According to scalar-relativistic ωB97M-V, an isolated neutral B–Ga atom pair (lowest electronic state found, classical scattering, repulsive part of the potential, vs. center-of-mass energy) (remark: not checked against measurements) has a transport cross section at 100 eV of 2.02 Å², a transport cross section at 300 eV of 1.08 Å², a transport cross section at 1000 eV of 0.486 Å² and a transport cross section at 3000 eV of 0.194 Å².
At the scalar-relativistic PBE0 level, an isolated neutral Na–P atom pair (lowest electronic state found, classical scattering, repulsive part of the potential, vs. center-of-mass energy) (remark: not checked against measurements) shows a transport cross section at 100 eV of 2.40 Å², a transport cross section at 300 eV of 1.34 Å², a transport cross section at 1000 eV of 0.592 Å² and a transport cross section at 3000 eV of 0.234 Å².